BaMg11Zn (C2/m) by r2SCAN meta-GGA => nearest neighbours (Mg–Zn) 2.88 Å, nearest neighbours (Mg–Mg) 2.89 Å, nearest neighbours (Ba–Mg) 3.71 Å
Fe2Rh5ZnB2 (P4/mbm) by r2SCAN meta-GGA => nearest neighbours (Rh–B) 2.10 Å, nearest neighbours (Rh–Zn) 2.53 Å, nearest neighbours (Fe–B) 2.54 Å
tetragonal Sn3Ca5O (I4/mcm) by r2SCAN meta-GGA => nearest neighbours (Ca–O) 2.20 Å, nearest neighbours (Sn–Sn) 2.89 Å, nearest neighbours (Ca–Sn) 3.25 Å
orthorhombic SnNi5 (Cmmm) by r2SCAN meta-GGA => nearest neighbours (Ni–Ni) 2.44 Å, nearest neighbours (Ni–Sn) 2.58 Å
tetragonal MgCs3F5 (I4/mcm) by r2SCAN meta-GGA => nearest neighbours (Mg–F) 1.86 Å, nearest neighbours (Cs–F) 2.93 Å
tetragonal Ga4Co9La (I4/mcm) by r2SCAN meta-GGA => nearest neighbours (Co–Co) 2.35 Å, nearest neighbours (Co–Ga) 2.43 Å, nearest neighbours (La–Ga) 3.28 Å
cubic LuRbFr2F6 (Fm-3m) by r2SCAN meta-GGA => nearest neighbours (Lu–F) 2.13 Å, nearest neighbours (Rb–F) 2.69 Å, nearest neighbours (Fr–F) 3.42 Å
rhombohedral TlLi2NaCl6 (R3) by r2SCAN meta-GGA => nearest neighbours (Li–Cl) 2.48 Å, nearest neighbours (Tl–Cl) 2.59 Å, nearest neighbours (Na–Cl) 2.71 Å